{"compound": "a single Cu adatom at a B step (with a triangular microfacet) of Rh(111)", "method": "transition-state theory on PBEsol", "remark": "the same calculation in r2SCAN+rVV10 missed its lab check on barriers", "on-terrace surface-diffusion hopping rate per path at 25 °C [s⁻¹]": 1.2e+10, "on-terrace surface-diffusion hopping rate per path at 100 °C [s⁻¹]": 3.4e+10}